| Crystal | System | Functional | Remark | Result |
|---|---|---|---|---|
| fluorinated monoclinic HfO2(-111), with 18.3 F per nm² | band of the Hf-F stretch of F bonded to Hf (6 modes per cell), 1.3 nm² cell | r2SCAN+rVV10 | - | mean length of the stretching bonds 1.890 Å; Cartesian force constant between the bond's two atoms (along the bond) 25.1 eV/Å² |
| amorphous InGaZnO4 of low density (5.53 g/cm³) | O atom (bonded to 2 In and 1 Ga; 3.53 Å from the defect) at interstitial H (charge +1; as a hydroxyl; nearest metals In at 2.6 Å, Zn at 2.7 Å, In at 2.8 Å, Ga at 3.0 Å and In at 3.1 Å) | r2SCAN | such values missed their lab check; a learned potential made the glass | quadrupole coupling C_Q of ¹⁷O 5.62 MHz; field-gradient asymmetry η 0.25 |